Simulation summary

With DFT (r2SCAN), we obtain for In2AlP2As (I-4m2) (at 1 GPa) an a-axis length of 4.095 Å, a lattice constant c of 17.39 Å, a ρ_calc of 4.480 g/cc, a mean nearest-neighbour (NN) spacing of 2.479 Å, a minimum first-shell coordination distance d_min of Al of 2.398 Å and a first-shell Al bond distance (max.) of 2.398 Å.